Calculated properties

Compound  Space group  Case  Method  Remark  Result  experiment
monoclinic MnSbS2Br  C2/m  biaxially strained by -2% in the (001) plane  HSEsol  -  calculated bandgap 2.05 eV  -
BaPb3O4  P-62c  -  GGA-PBEsol  -  bulk modulus K 33 GPa  -
monoclinic Mg2ZnHgSe4  Cm  -1% axial strain in the [100] direction  HSE  -  calculated bandgap 2.01 eV  -
cubic Ir3Si  Fm-3m  -  MACE-MPA-0 (machine-learned potential)  without LO-TO splitting  highest Γ-point phonon frequency 145 1/cm  -
cubic Sr2ZrTaO6  Fm-3m  -  SevenNet-l3i5 (machine-learned potential)  -  bulk modulus K 157 GPa  -
monoclinic Ba2BiTaO6  -  -  r²SCAN  doubtful  hole eff. mass (directional harmonic avg.) 0.407 m_0  -
NdCuSn3  I4mm  -  LDA+U  not the ground state; doubtful: the cell isn't fully relaxed  average volume per atom 23.9 A^3/atom  -
tetragonal Zr2GeAsTe2  P-4m2  -  MS-PBEl  doubtful: it includes the strain energy of another functional's geometry  E_form -0.89 eV atom⁻¹  -
Ru2Co2Ag  I4mm  on the lattice of Ru2Co2Cu  GGA-PBEsol  -  C13 293.8 GPa; C33 469.5 GPa; C44 197.1 GPa; maximum local spin moment 0.538 Bohr magnetons; Voigt-Reuss-Hill Poisson ratio ν_VRH 0.313; longitudinal sound velocity v_l (polycrystalline) 6.748 km s⁻¹  -
CeAu2In  Fm-3m  -  GGA-PBEsol  doubtful  near-Fermi-level density of states (DOS, window half-width ≈ 0.2 eV) 1.764 states/eV per atom; average Fermi velocity 2.051 10⁵ m/s  -
rhombohedral Sn5Se6  R-3m  at the lattice parameters of Sn5Te6  vdW-DF-cx  -  near-Fermi-level density of states (DOS, window half-width ≈ 0.4 eV) 0.533 states/eV per atom  -
orthorhombic In2O3  Cmc21  biaxially strained by -3% in the (001) plane  HSE  -  unit cell dimension a 10.84 Å; unit-cell parameter b 6.058 Å; lattice parameter c 5.707 Å; D_calc 4.923 g cm⁻³; average nearest-neighbor distance 1.995 Å; shortest bond length from O to its first coordination sphere 1.966 Å  unstrained In2O3 (cubic, Ia-3): density 7.18 g/cm³ (298 K)
tetragonal Ba2TiNbO6  P4/mmm  [100]–[001] shear strain: +2.25%  AM05  -  near-Fermi-level density of states (DOS, window half-width ≈ 0.2 eV) 0.202 states/eV per atom; E_strain 2.169 meV atom⁻¹; tangential stress 2.376 GPa  -
trigonal Mg5HgS4Se2  P3m1  biaxially strained by -4.5% in the (11-20) plane  HSE  -  average volume per atom 23.4 A^3/atom  -
monoclinic Ni3Al5  C2/m  biaxially strained by +3% in the (001) plane  PET-OMat-S (machine-learned potential)  -  average volume per atom 13.8 A^3/atom  -
NbTaC2  P3m1  -  GGA-PBEsol  -  near-Fermi-level density of states (DOS, window half-width ≈ 0.4 eV) 0.423 states/eV per atom  -